[r2SCAN ΔSCF on r2SCAN+rVV10 geometries] Ir(111), with a quarter layer of O in fcc hollows (2×2), surface Ir atom (bonded to O and 9 Ir, and to Co of the adsorbate; 1.1 Å below the adsorbate-free surface's top heavy atom) beside intact adsorbed Co(CO)3(NO), coverage 0.98 per nm² (remark: its lab check passed, but had no case like this; partly dissociated, with a bond stretched by over 18%; at best metastable, as a reacted form is lower): Ir 4f7/2 core-level binding energy (CLBE, Fermi-level reference, aligned to one measured peak) = 60.76 eV, Ir 4f7/2 chemical shift referenced to the substrate's own Ir 4f7/2 line = -0.05 eV, Ir 4f7/2 CLS in the initial-state approximation, relative to the substrate peak = -0.15 eV, final-state contribution to the Ir 4f7/2 core-level shift relative to the substrate peak = 0.10 eV